Relaxed structures from a DFT study of P on Si's site in ZrSiO4 (I41/amd)

They can include metastable forms, forms that only their symmetry keeps from distorting, and reference structures, such as a clean host or a free molecule. Many lattices were held, and may come from another functional. Learned potentials proposed many of the starting structures, and made any amorphous part.

A supercell with the defect (64 O, 1 P, 15 Si and 16 Zr atoms, charge +1), relaxed in r2SCAN:
96
Lattice="6.6228 6.6228 5.988 -6.6228 -6.6228 5.988 6.6228 -6.6228 -5.988" pbc="T T T"
O 6.623 -6.187 -4.814
Si 6.623 -4.967 -3.749
O 5.41 -4.968 -2.668
O 7.836 -4.968 -2.667
Zr 3.353 -4.967 -2.261
O 3.314 -9.498 -1.822
O 3.308 -7.056 -1.822
O 3.308 -2.879 -1.822
O 9.938 -2.878 -1.823
O 6.623 -2.875 -1.167
Si 3.312 -8.278 -0.748
Zr 6.623 -4.967 -0.749
Si 3.312 -1.657 -0.749
Si 9.934 -1.656 -0.748
O 2.091 -4.967 -0.359
O 4.53 -4.967 -0.33
O 2.092 -8.276 0.325
O 4.535 -8.282 0.325
O 2.092 -1.658 0.325
O 4.534 -1.653 0.326
O 8.711 -1.652 0.325
O 11.154 -1.658 0.325
Si 3.302 -4.967 0.735
Zr 0 -8.283 0.753
Zr 0 -1.652 0.753
Zr 6.623 -1.698 0.764
O 0 -10.37 1.174
O 0 -6.181 1.169
O 6.623 -6.18 1.17
O 0 -3.753 1.169
O 6.623 -3.754 1.171
O 6.623 0.476 1.256
O 3.3 -6.184 1.811
O 3.3 -3.751 1.811
O 3.307 0.439 1.824
O 9.939 0.439 1.824
Zr 3.306 -8.273 2.246
Si 0 -4.967 2.246
Zr 3.306 -1.661 2.246
Zr 9.94 -1.661 2.246
P 6.623 1.655 2.245
Si 6.623 -4.967 2.252
O -1.216 -8.267 2.68
O 1.217 -8.267 2.68
O -1.216 -1.667 2.68
O 1.217 -1.667 2.68
O 5.407 -1.66 2.667
O 7.839 -1.66 2.667
O 5.443 1.655 3.234
O 7.803 1.655 3.234
O -1.214 -4.968 3.322
O 1.214 -4.968 3.322
O 5.403 -4.968 3.317
O 7.843 -4.968 3.317
Zr -3.315 -4.967 3.739
Zr 3.316 -4.967 3.739
Si 6.623 -1.653 3.746
Zr 3.27 1.656 3.727
Si 0 -8.27 3.755
Si 0 -1.665 3.755
O -3.309 -7.059 4.166
O 3.309 -7.059 4.166
O 3.309 -2.875 4.166
O 3.315 -0.433 4.166
O 0 -2.876 4.85
O 6.623 -2.868 4.821
O 0 -0.437 4.821
O 6.623 -0.418 4.802
O 6.623 3.728 4.801
O 0 -7.059 4.85
Zr 0 -4.967 5.202
Zr 6.623 -4.967 5.24
Si 3.311 -1.655 5.24
Zr 6.623 1.655 5.277
O 4.531 1.656 5.629
O -4.523 -4.967 5.658
O -2.073 -4.967 5.678
O 2.073 -4.967 5.678
O 4.524 -4.967 5.658
O 2.093 1.656 5.658
O 2.089 -1.66 6.314
O 4.531 -1.654 6.313
Si -3.308 -4.967 6.734
Si 3.309 -4.967 6.734
Si 3.32 1.656 6.724
Zr 0 -1.614 6.752
O 0 -3.788 7.245
O -3.316 -3.751 7.812
O 3.316 -3.751 7.813
O 3.323 0.439 7.799
O 3.323 2.872 7.8
Zr 3.317 -1.651 8.234
O -1.216 -1.651 8.655
O 1.217 -1.651 8.655
Si 0 -1.659 9.734
O 0 -0.444 10.809

A supercell with the defect (64 O, 1 P, 15 Si and 16 Zr atoms, charge +1), relaxed in HSE06:
96
Lattice="6.6228 6.6228 5.988 -6.6228 -6.6228 5.988 6.6228 -6.6228 -5.988" pbc="T T T"
O 6.623 -6.184 -4.819
Si 6.623 -4.967 -3.75
O 5.414 -4.967 -2.664
O 7.833 -4.967 -2.664
Zr 3.357 -4.967 -2.262
O 3.315 -9.495 -1.826
O 3.31 -7.059 -1.827
O 3.31 -2.876 -1.827
O 9.937 -2.876 -1.827
O 6.623 -2.872 -1.162
Si 3.313 -8.278 -0.749
Zr 6.623 -4.967 -0.749
Si 3.313 -1.657 -0.749
Si 9.933 -1.657 -0.749
O 2.095 -4.967 -0.363
O 4.528 -4.967 -0.335
O 2.095 -8.276 0.329
O 4.531 -8.281 0.33
O 2.095 -1.659 0.329
O 4.531 -1.654 0.33
O 8.715 -1.654 0.33
O 11.151 -1.659 0.329
Si 3.303 -4.967 0.735
Zr 0 -8.284 0.753
Zr 0 -1.651 0.753
Zr 6.623 -1.701 0.765
O 0 -10.374 1.169
O 0 -6.178 1.164
O 6.623 -6.177 1.167
O 0 -3.757 1.164
O 6.623 -3.758 1.167
O 6.623 0.479 1.254
O 3.301 -6.18 1.816
O 3.301 -3.754 1.816
O 3.306 0.443 1.828
O 9.939 0.443 1.828
Zr 3.306 -8.273 2.246
Si 0 -4.968 2.245
Zr 3.306 -1.661 2.245
Zr 9.94 -1.662 2.246
P 6.623 1.656 2.245
Si 6.623 -4.967 2.253
O -1.213 -8.268 2.675
O 1.213 -8.268 2.675
O -1.213 -1.666 2.675
O 1.213 -1.666 2.675
O 5.41 -1.661 2.662
O 7.836 -1.661 2.663
O 5.446 1.656 3.237
O 7.8 1.656 3.237
O -1.21 -4.967 3.327
O 1.21 -4.968 3.327
O 5.407 -4.967 3.322
O 7.84 -4.967 3.322
Zr -3.316 -4.968 3.738
Zr 3.317 -4.967 3.738
Si 6.623 -1.652 3.746
Zr 3.266 1.655 3.726
Si 0 -8.27 3.756
Si 0 -1.664 3.756
O -3.308 -7.063 4.162
O 3.309 -7.063 4.162
O 3.309 -2.873 4.162
O 3.314 -0.437 4.161
O 6.623 -2.864 4.826
O 0 -0.439 4.826
O 6.623 -0.42 4.806
O 6.623 3.732 4.807
O 0 -7.062 4.854
O 0 -2.872 4.853
Zr 0 -4.967 5.198
Zr 6.623 -4.967 5.239
Si 3.311 -1.655 5.239
Zr 6.623 1.656 5.281
O 4.528 1.656 5.626
O -4.52 -4.967 5.653
O -2.075 -4.967 5.673
O 2.076 -4.967 5.672
O 4.52 -4.967 5.653
O 2.096 1.656 5.653
O 2.092 -1.658 6.318
O 4.528 -1.653 6.317
Si -3.308 -4.967 6.733
Si 3.308 -4.967 6.733
Si 3.32 1.656 6.723
Zr 0 -1.61 6.753
O 0 -3.79 7.242
O -3.317 -3.754 7.817
O 3.317 -3.754 7.816
O 3.322 0.443 7.804
O 3.322 2.869 7.804
Zr 3.317 -1.65 8.233
O -1.213 -1.65 8.651
O 1.213 -1.65 8.651
Si 0 -1.659 9.734
O 0 -0.447 10.814

A supercell with the defect (64 O, 1 P, 15 Si and 16 Zr atoms, charge +1), relaxed in PBEsol:
96
Lattice="6.6228 6.6228 5.988 -6.6228 -6.6228 5.988 6.6228 -6.6228 -5.988" pbc="T T T"
O 6.623 -6.19 -4.825
Si 6.623 -4.967 -3.749
O 5.408 -4.967 -2.656
O 7.838 -4.967 -2.656
Zr 3.352 -4.967 -2.261
O 3.315 -9.501 -1.833
O 3.307 -7.053 -1.834
O 3.307 -2.881 -1.834
O 9.939 -2.881 -1.834
O 6.623 -2.877 -1.156
Si 3.312 -8.278 -0.748
Zr 6.623 -4.967 -0.748
Si 3.312 -1.656 -0.748
Si 9.934 -1.656 -0.748
O 2.089 -4.967 -0.371
O 4.533 -4.967 -0.341
O 2.089 -8.276 0.336
O 4.537 -8.283 0.337
O 2.089 -1.659 0.336
O 4.537 -1.652 0.337
O 8.709 -1.652 0.337
O 11.157 -1.659 0.336
Si 3.302 -4.967 0.735
Zr 0 -8.282 0.753
Zr 0 -1.652 0.753
Zr 6.623 -1.696 0.764
O 0 -10.367 1.163
O 0 -6.184 1.157
O 6.623 -6.183 1.159
O 0 -3.751 1.157
O 6.623 -3.752 1.159
O 6.623 0.472 1.244
O 3.3 -6.186 1.823
O 3.3 -3.748 1.823
O 3.306 0.437 1.835
O 9.939 0.437 1.835
Zr 3.306 -8.273 2.246
Si 0 -4.967 2.246
Zr 3.306 -1.661 2.246
Zr 9.939 -1.661 2.246
P 6.623 1.655 2.246
Si 6.623 -4.967 2.252
O -1.219 -8.267 2.668
O 1.219 -8.267 2.668
O -1.219 -1.667 2.668
O 1.219 -1.667 2.668
O 5.404 -1.661 2.656
O 7.842 -1.661 2.656
O 5.439 1.655 3.247
O 7.806 1.655 3.247
O -1.216 -4.967 3.334
O 1.217 -4.967 3.334
O 5.4 -4.967 3.328
O 7.846 -4.967 3.328
Zr -3.315 -4.967 3.738
Zr 3.315 -4.967 3.738
Si 6.623 -1.654 3.746
Zr 3.271 1.656 3.727
Si 0 -8.269 3.756
Si 0 -1.665 3.756
O -3.308 -7.056 4.155
O 3.309 -7.056 4.155
O 3.309 -2.878 4.155
O 3.316 -0.43 4.154
O 6.623 -2.871 4.833
O 0 -0.435 4.833
O 6.623 -0.415 4.813
O 6.623 3.726 4.813
O 0 -7.056 4.862
O 0 -2.878 4.862
Zr 0 -4.967 5.204
Zr 6.623 -4.967 5.24
Si 3.311 -1.655 5.24
Zr 6.623 1.656 5.275
O -4.526 -4.967 5.646
O 4.527 -4.967 5.646
O 2.09 1.656 5.647
O 4.534 1.656 5.617
O -2.071 -4.967 5.666
O 2.071 -4.967 5.666
O 2.086 -1.66 6.325
O 4.534 -1.653 6.324
Si -3.309 -4.967 6.733
Si 3.31 -4.967 6.733
Si 3.321 1.656 6.723
Zr 0 -1.615 6.752
O 0.001 -3.784 7.232
O -3.317 -3.748 7.823
O 3.317 -3.748 7.823
O 3.323 0.437 7.811
O 3.323 2.875 7.811
Zr 3.317 -1.651 8.234
O -1.219 -1.651 8.644
O 1.219 -1.65 8.644
Si 0 -1.658 9.734
O 0 -0.441 10.821

A supercell with the defect (64 O, 1 P, 15 Si and 16 Zr atoms, charge +1), relaxed in RPBE:
96
Lattice="6.6228 6.6228 5.988 -6.6228 -6.6228 5.988 6.6228 -6.6228 -5.988" pbc="T T T"
O 6.623 -6.194 -4.816
Si 6.623 -4.967 -3.749
O 5.404 -4.968 -2.666
O 7.842 -4.968 -2.665
Zr 3.354 -4.967 -2.261
O 3.314 -9.505 -1.824
O 3.307 -7.049 -1.824
O 3.307 -2.885 -1.824
O 9.939 -2.885 -1.824
O 6.623 -2.882 -1.165
Si 3.312 -8.278 -0.748
Zr 6.623 -4.968 -0.748
Si 3.312 -1.656 -0.748
Si 9.934 -1.656 -0.748
O 2.086 -4.967 -0.361
O 4.537 -4.967 -0.331
O 2.085 -8.276 0.327
O 4.541 -8.283 0.327
O 2.085 -1.658 0.327
O 4.541 -1.651 0.327
O 8.705 -1.651 0.327
O 11.161 -1.658 0.327
Si 3.302 -4.967 0.736
Zr 0 -8.283 0.753
Zr 0 -1.652 0.753
Zr 6.623 -1.698 0.764
O 0 -10.364 1.172
O 0 -6.188 1.167
O 6.623 -6.187 1.169
O 0 -3.747 1.167
O 6.623 -3.749 1.169
O 6.623 0.467 1.249
O 3.3 -6.19 1.813
O 3.3 -3.744 1.814
O 3.307 0.433 1.826
O 9.939 0.433 1.826
Zr 3.306 -8.273 2.246
Si 0 -4.967 2.246
Zr 3.306 -1.661 2.246
Zr 9.939 -1.661 2.246
P 6.623 1.655 2.246
Si 6.623 -4.968 2.252
O -1.223 -8.268 2.677
O 1.223 -8.268 2.678
O -1.223 -1.667 2.678
O 1.223 -1.667 2.678
O 5.4 -1.661 2.665
O 7.846 -1.66 2.665
O 5.434 1.655 3.242
O 7.811 1.655 3.242
O -1.221 -4.967 3.324
O 1.221 -4.968 3.324
O 5.397 -4.968 3.319
O 7.85 -4.968 3.319
Zr -3.315 -4.967 3.738
Zr 3.316 -4.967 3.739
Si 6.623 -1.654 3.746
Zr 3.269 1.656 3.727
Si 0 -8.27 3.755
Si 0 -1.665 3.755
O -3.309 -7.052 4.164
O 3.309 -7.052 4.164
O 3.309 -2.882 4.164
O 3.316 -0.426 4.164
O 6.623 -2.876 4.823
O 0 -0.431 4.823
O 6.623 -0.412 4.805
O 6.623 3.723 4.805
O 0 -7.053 4.852
O 0 -2.882 4.852
Zr 0 -4.968 5.201
Zr 6.623 -4.968 5.24
Si 3.311 -1.655 5.24
Zr 6.623 1.655 5.278
O 4.537 1.656 5.627
O -4.531 -4.967 5.656
O -2.067 -4.967 5.675
O 2.068 -4.967 5.674
O 4.532 -4.967 5.656
O 2.086 1.656 5.656
O 2.082 -1.66 6.315
O 4.538 -1.654 6.315
Si -3.309 -4.967 6.733
Si 3.309 -4.967 6.733
Si 3.32 1.656 6.724
Zr 0 -1.614 6.752
O 0.001 -3.779 7.237
O -3.316 -3.744 7.814
O 3.316 -3.744 7.814
O 3.322 0.433 7.801
O 3.322 2.879 7.802
Zr 3.317 -1.65 8.234
O -1.223 -1.651 8.653
O 1.223 -1.651 8.653
Si 0 -1.658 9.734
O 0 -0.436 10.811
